bare Mo(110), surface Mo atom (bonded to 10 Mo, and to N of the adsorbate; level with the adsorbate-free surface's top heavy atom; one of 2 alike) beside reacted NF3 (split into N (on Mo) and 3 × F (on Mo)), coverage 0.89 per nm² by RPBE ΔSCF on r2SCAN+rVV10 geometries (remark: its lab check passed, but had no case like this; other products may be lower) -> Mo 3d5/2 XPS peak position on a Fermi-referenced binding-energy scale calibrated with one measured line 227.89 eV, ΔBE(Mo 3d5/2) vs. the substrate peak 0.00 eV